Calculated properties

We ran r²SCAN+rVV10 on MoO2Cl2 adsorbed on a full inhibitor layer of 3-hexyne (bound by hexyne + H* → C6H11*; 2.7 per nm²) on amorphous WO3 with 4.1 OH per nm² (a model of tungsten's native oxide) (1.46 nm² cell) (remark: one patch of a glass that a learned potential made) and found that its shortest distance from the molecule's O to an inhibitor's H is 2.42 Å, its precursor Mo height relative to the top of the undisturbed layer (highest heavy atom) is -0.2 Å and its Bader net charge of the adsorbate is -0.01 e. We ran rev-vdW-DF2//r²SCAN+rVV10 on dicobalt hexacarbonyl tert-butylacetylene adsorbed on a full inhibitor layer of butanethiol (bound by BuSH → C4H9S* + ½ H2; 5.7 per nm²), less one molecule per cell, on bare (0001) face of ruthenium (1.57 nm² cell) (remark: not checked against measurements) and found that its adsorption energy of the intact molecule, negative when bound is -0.66 eV. We ran r²SCAN+rVV10 on the reaction Ru(tmm)(CO)3 → Ru(tmm)(CO)2* + CO* (Ru(tmm)(CO)3 = tricarbonyl(trimethylenemethane)ruthenium) at a full inhibitor layer of aniline (bound by aniline → C6H6N* + ½ H2; 3.9 per nm²), less one molecule per cell, on bare Cu(100) (1.01 nm² cell) (remark: the inhibitors move aside, over an unknown barrier) and found that its reacting Ru-C distance at the transition state is 2.59 Å, its reacting Ru-Cu distance at the transition state is 2.68 Å and its reacting C-Cu distance at the transition state is 1.87 Å. We ran rev-vdW-DF2//r²SCAN+rVV10 on the reaction Mo(cht)(CO)2* + H2 → MoH(CO)2(cht·H)* on β-Si3N4(0001) with 6.0 OH and 6.0 NH per nm², carrying the product of Mo(cht)(CO)3 → Mo(cht)(CO)2* + CO (1.50 nm² cell) (remark: not checked against measurements; the precursor's own reaction is doubtful; the slab has a lower form) and found that its reaction energy with the products still adsorbed, referenced to the separated reactants is 1.05 eV. When the reaction HfCp2Me2 → Hf(C5H5)2Me* + Me* (HfCp2Me2 = bis(cyclopentadienyl)dimethylhafnium) on bare Mo(110) (1.12 nm² cell) is calculated with r²SCAN+rVV10 (remark: other bonds change too), the dTS(Hf–C) of the bond cleaved in the reaction is 2.72 Å and the lower limit of the transition-state imaginary frequency is 43 cm⁻¹. When Mo(CO)6 adsorbed on a full inhibitor layer of 1,3-dimethylimidazol-2-ylidene (bound by IMe → C5H7N2* + ½ H2; 3.4 per nm²) on clean TiN(100) (1.78 nm² cell) is calculated with rev-vdW-DF2//r²SCAN+rVV10 (remark: not checked against measurements; its electronic state is in doubt; the adsorbed precursor is ionized, so this holds only at about one per cell), the adsorption energy of the intact molecule, negative when bound is -0.72 eV. We ran transition-state theory on rev-vdW-DF2//r²SCAN+rVV10 on the reaction [C4H9S]* + ZrCl4 → Cl* + [C4H9S]ZrCl3 at a full inhibitor layer of butanethiol (bound by BuSH + OH* → C4H9S* + H2O; 3.3 per nm²), less one molecule per cell, on amorphous HfO2 with 6.7 OH/nm² (1.19 nm² cell, gas at 10 Pa) (remark: not checked against measurements; from a constrained structure, not a true saddle; one patch of a glass that a learned potential made; with estimated vibrations) and found that its log10 of the first-order rate constant for reaction of the adsorbed species, in s⁻¹, at 250 °C is 7.0. We ran transition-state theory on ωB97M-V//r²SCAN+rVV10 on H2O adsorbed on a full inhibitor layer of CF3COOH (bound by CF3COOH + OH* → C2O2F3* + H2O; 3.4 per nm²) on amorphous SiO2 with 4.1 OH per nm² (1.45 nm² cell) (remark: r2SCAN+rVV10 missed its lab check on layers' densities and losses; one patch of a glass that a learned potential made; the slab has a lower form) and found that its Arrhenius desorption activation energy of the intact molecule at 250 °C is 0.43 eV, its log10(k_des/s⁻¹) for molecular desorption at 150 °C is 10.8, its log10(k_des/s⁻¹) for molecular desorption at 250 °C is 11.8, its log10(k_des/s⁻¹) for molecular desorption at 350 °C is 12.4 and its log10(k_des/s⁻¹) for molecular desorption at 450 °C is 12.9. We ran transition-state theory on optB88-vdW//r²SCAN+rVV10 on the reaction Ru(cymene)(chd) → C16H21Ru* + H* (by C-H scission, and then H2O leaves to the gas, taking the surface's OH with it; Ru(cymene)(chd) = (1,3-cyclohexadiene)(p-cymene)ruthenium) on native oxide of Co metal (wurtzite CoO(0001) model, 5.7 bridging OH groups per nm²) (1.40 nm² cell, gas at 10 Pa) (remark: r2SCAN+rVV10 missed its lab check on sticking probabilities; a lower path may exist; this method nearly closes the oxide's gap; with estimated vibrations) and found that its Arrhenius activation energy of the surface reaction starting from the adsorbed state at 250 °C is 1.25 eV, its log10 of the first-order rate constant for reaction of the adsorbed species, in s⁻¹, at 250 °C is 0.1, its log10 of the rate constant of the reverse reaction in s⁻¹ at 250 °C is 7.7 and its log10 of the reactive sticking probability at 250 °C is -6.9. When the reaction RuO4 → RuO3* + O* on bare TiC(100) (1.21 nm² cell, gas at 10 Pa) is calculated with transition-state theory on optB88-vdW//r²SCAN+rVV10 (remark: r2SCAN+rVV10 missed its lab check on sticking probabilities; a structure isn't fully relaxed; its electronic state is in doubt; with estimated vibrations), the log10(r_net / s⁻¹) per site at 150 °C, competing reactions neglected is 0.5, the log10(r_net / s⁻¹) per site at 250 °C, competing reactions neglected is 2.9, the log10(r_net / s⁻¹) per site at 350 °C, competing reactions neglected is 4.1 and the log10(r_net / s⁻¹) per site at 450 °C, competing reactions neglected is 4.1. When the reaction Mo(NMe2)2(NMe2·H)* + H2 → MoH(NMe2)(NMe2·H)* + HNMe2 on amorphous Ta2O5 with 4.7 OH per nm², carrying the product of O-H* + Mo(NMe2)4 → O-Mo(NMe2)3* + HNMe2 (with further changes of bonds) (1.27 nm² cell) is calculated with r²SCAN+rVV10 (remark: one patch of a glass that a learned potential made; the precursor's own reaction is doubtful; the slab has a lower form), the H–N separation at the saddle point for the bond that forms is 1.43 Å, the Mo–H separation at the saddle point for the bond that forms is 2.00 Å, the H-H separation in the transition state, bond broken in the reaction is 0.98 Å, the dTS(Mo–N) of the bond cleaved in the reaction is 2.17 Å, the lower limit of the transition-state imaginary frequency is 1078 cm⁻¹ and the ZPE correction to the transition-state energy, relative to the separated reactants is 0.10 eV. We ran transition-state theory on rev-vdW-DF2//r²SCAN+rVV10 on the reaction Hf(NMe2)4 → Hf(NMe2)3* + NMe2* (Hf(NMe2)4 = tetrakis(dimethylamido)hafnium) at a full inhibitor layer of pentanenitrile (bound by BuCN → C5H8N* + ½ H2; 2.7 per nm²) on bare (110) face of tungsten (1.48 nm² cell, gas at 10 Pa) (remark: not checked against measurements; the product can fall back, so it assumes a further step that takes 1 s; with estimated vibrations) and found that its log10(r_net / s⁻¹) per site at 150 °C, competing reactions neglected is -26.1, its log10(r_net / s⁻¹) per site at 250 °C, competing reactions neglected is -24.9 and its log10(r_net / s⁻¹) per site at 350 °C, competing reactions neglected is -24.0.